Formula, Space group, System, experimental value, Method, Remark, Result
tetragonal AlTlAs2, P4/mmm, under an applied pressure of 3 GPa, -, revPBE, -, lowest zone-center optical phonon frequency (negative if imaginary) 39.68 cm^-1
orthorhombic RuTiO4, Pmn2_1, [001] axis strained uniaxially by -2.25%, -, DFT (PBE), -, magnetization M 0.02 μB/atom
trigonal MoW2TiS8, P3m1, -, -, PBE+D3(BJ), -, density of states within about 0.4 eV of the Fermi energy 0.135 states/eV per atom
α-V2O5, Pmmn, -, band gap = 2.23 eV, PBE+D3(BJ), -, calculated band-gap energy 1.75 eV
trigonal AlGa2P2As, P3m1, -, -, DFT (PBEsol), -, lowest zone-center optical phonon frequency (negative if imaginary) 66.50 cm^-1
tetragonal LuLaMgO4, I4mm, under an applied pressure of 12 GPa, -, MACE-MPA-0 (machine-learned potential), -, volume 11.8 Å³/atom
trigonal GeSc2Sb2Te7, P3m1, -, -, DFT-LDA, -, calculated band-gap energy 0.27 eV
monoclinic AlGaIn2P4, Cm, -, -, r2SCAN meta-GGA, -, volume 22.9 Å³/atom
O3-NaVS2, R-3m, -, -, DFT (PBE), not the ground state, density of states within about 0.2 eV of the Fermi energy 1.037 states/eV per atom; average electron speed at the Fermi level 0.811 10⁵ m/s; spin polarization near EF 99.88 %; largest on-site spin moment 1.783 Bohr magnetons
rhombohedral NbInCs4Br12, R-3m, -, -, DFT (PBE), -, E_form -1.43 eV atom⁻¹
rhombohedral FeCoC4, R-3m, -, -, DFT (PBEsol), -, theoretical density 5.866 g/cc; mean nearest-neighbor separation 1.956 Å; unit-cell parameter a 3.301 Å; unit cell dimension c 14.65 Å; mean distance between the iron site and the 8 closest atoms 1.963 Å
tetragonal SnCs2BrI5, I4mm, +2.4% biaxial strain parallel to (001), -, PET-MAD-S 1.6 (machine-learned potential), -, "strain-induced change in total energy 1.941 meV atom⁻¹; average in-plane normal stress (+ tensile, − compressive) 0.327 GPa"
orthorhombic In6NiFe2La, Pmmn, -, -, DFT (PBE), -, magnetization M 0.43 μB/atom
monoclinic Zn2CdMgTe4, Cm, "under biaxial strain of +2.25% in the (001) plane, other dimensions fixed", -, PET-OMat-S (machine-learned potential), -, "strain-induced change in total energy 8.299 meV atom⁻¹; average in-plane normal stress (+ tensile, − compressive) 1.737 GPa"
Al3InN4, Cm, "+1.5% uniaxial strain along [010], other dimensions held", -, DFT (PBEsol), -, conduction-band effective mass 0.23 m₀
B1 YSb, -, -, -, rev-vdW-DF2, -, density of states within about 0.2 eV of the Fermi energy 0.142 states/eV per atom; Hill-averaged shear modulus GH 38.41 GPa; Young's modulus (Voigt–Reuss–Hill average) 95.73 GPa; C11 155.3 GPa; C12 16.59 GPa; C44 25.30 GPa